When TiMoC2 in R-3m is calculated with r2SCAN+rVV10, the bulk elastic modulus is 315 GPa.

When K4Zr5O12 in P-3m1 is calculated with r2SCAN+rVV10, the heat of formation is -3.24 eV atom⁻¹.

We ran HSE06 on NaScGe2O6 in C2/c and found that its computed bandgap energy is 5.57 eV.

When the (011) surface of Ni8ZnSi2 in Immm (no spin) is calculated with r²SCAN, the work function is 4.52 eV.

When CaAg6Si2 in P4/mmm is calculated with r²SCAN, the density ρ is 7.48 g/cm3, the formation energy with respect to competing phases is 25 meV/atom, the cohesive energy is 3.33 eV atom⁻¹ and the DOS(EF) is 0.29 per eV per atom.

We ran r2SCAN+rVV10 on CaHgPb in P6_3/mmc and found that its heat of formation is -0.43 eV atom⁻¹.

When Y3Pt2In3 in P-62m is calculated with r²SCAN, the shear modulus μ is 39 GPa and the Young's modulus E is 101 GPa.

We ran r²SCAN on Fe7Al3 in R-3m and found that its average volume per atom is 12.2 A^3/atom.

We ran r2SCAN+U on V3BO6(210) surface in Pnma and found that its specific surface energy is 1.32 J/m^2.

When ilmenite-type ZnTiO3 in R-3 is calculated with a fit to the RPA's screening (on r2SCAN's bands), the inverse screening length is 1.46 Å⁻¹.

When MgNi2O4 in I4_1/amd is calculated with r²SCAN, the magnetic moment is 0.29 μ_B/atom.

We ran r²SCAN on BaRh3Pb2 in P6/mmm and found that its heat of formation is -0.31 eV atom⁻¹.

We ran r²SCAN on Al7C3N3 in P6_3mc and found that its heat of formation is -0.76 eV atom⁻¹.

When Vac_{O}^× in α-gallium sesquioxide in R-3c is calculated with r2SCAN with the RPA's correction, the RPA-corrected oxygen vacancy formation energy is 5.32 eV.

When Fe13Ir3 in Pm-3m is calculated with r²SCAN, the largest site-resolved magnetic moment is 2.99 Bohr magnetons, the μ_0M_s is 2.28 T, the absolute spin polarisation at the Fermi level is 28 % and the E(lowest non-FM order) − E(FM) is 147 meV per magnetic atom.

When SrAu2Ga2(111) surface in P4/nmm is calculated with r²SCAN, the specific surface energy is 0.89 J/m^2.